Q: What does N12 give for an isolated sheet of HfPt4S4Se6 in No. 12 (2 layers)?
A: The conduction band minimum below the vacuum level is 4.52 eV.

Q: What does hybrid DFT (HSE06) give for the Ag2SrTe2 (001) surface in No. 15 (13.5 Å film)?
A: The conduction band minimum below the vacuum level is 3.31 eV.

Q: What does r²SCAN+D3(BJ)-ATM give for the BiMgO3 (11-20) surface in No. 148 (8.4 Å film)?
A: The conduction band minimum below the vacuum level is 4.88 eV.

Q: What does hybrid DFT (HSE06) give for the (100) surface of BeAg2SnS4 in I-4 (14.1 Å film)?
A: The conduction band minimum below the vacuum level is 3.56 eV.

Q: What does hybrid DFT (HSE06) give for the ordered Hg0.5Zn0.5Te (010) surface in No. 33 (8.9 Å film)?
A: The conduction band minimum below the vacuum level is 3.60 eV.

Q: What does optB86b-vdW give for the SSn (001) surface in No. 129 (23.0 Å film)?
A: The conduction band minimum below the vacuum level is 3.72 eV.
Experiment gives SSn (Pnma) an electron affinity of 3.65 eV (single crystal, 300 K, XPS and IPES).

Task: estimate the DFT (LDA) result for the (11-20) surface of HgBiAs in P3m1 (10.2 Å film).
Answer: conduction band minimum below the vacuum level 4.20 eV

Task: estimate the hybrid DFT (HSE06) result for the (100) surface of HfVO4 in Pmmm (7.7 Å film) (remark: doubtful).
Answer: conduction band minimum below the vacuum level 3.94 eV

Q: What does optB86b-vdW give for the OSZn2 (110) surface in No. 122 (8.7 Å film)?
A: The conduction band minimum below the vacuum level is 4.44 eV.

Task: estimate the MGGAC result for the LiPdScSn (110) surface in No. 216 (4.6 Å film).
Answer: conduction band minimum below the vacuum level 2.69 eV

Task: estimate the DFT (PBEsol) result for the ordered Ba0.5Sr0.5Cl2 (11-20) surface in No. 166 (5.0 Å film).
Answer: conduction band minimum below the vacuum level 1.61 eV

Task: estimate the DFT (LDA) result for the B2Ga3P3Sb2 (11-20) surface in No. 160 (5.6 Å film).
Answer: conduction band minimum below the vacuum level 4.80 eV